Calculated properties

Compound; System; Theory; Remark; Result
F-adsorbed InP(110) (θ = 5.4 F/nm², initially adsorbate-free surface); reaction 1/2 F2(g) → F(surface), 1.47 nm² cell; HSE06//r2SCAN+rVV10; "r2SCAN+rVV10 missed its lab check on metals; a rebuilt layer, which a real surface needn't reach"; "mean ΔE_rxn from zero up to this coverage -3.37 eV; mean differential reaction energy over the coverage step from 4.1 per nm² to this coverage -3.47 eV"
OH-terminated β-Ga₂O₃(010) (5.8 terminal and 5.8 bridging groups per nm²) after exchange of 0.7 OH groups per nm² for bromine; reaction OH(surface) + 1/2 Br2(g) → Br(surface) + 1/2 O2(g) + 1/2 H2(g), 1.37 nm² cell; rev-vdW-DF2//r2SCAN+rVV10; not checked against measurements; mean ΔE_rxn from zero up to this coverage 1.33 eV
m-HfO₂(-111), clean before modification, with 0.8 O nm⁻² converted to 2 F each; reaction O(surface) + 2 HF(g) → 2 F(surface) + H2O(g), 1.31 nm² cell; HSE06//r2SCAN+rVV10; not checked against measurements; mean ΔE_rxn from zero up to this coverage -2.33 eV
Ge(100) slab with H surface coverage of 7.8 atoms per square nanometre, built from the bare p(2×2) surface with buckled dimers; reaction 1/2 H2(g) → H(surface), 1.28 nm² cell; RPA@PBEsol//r2SCAN+rVV10; "r2SCAN+rVV10 missed its lab check on metals; a rebuilt layer, which a real surface needn't reach"; mean ΔE_rxn from zero up to this coverage -0.43 eV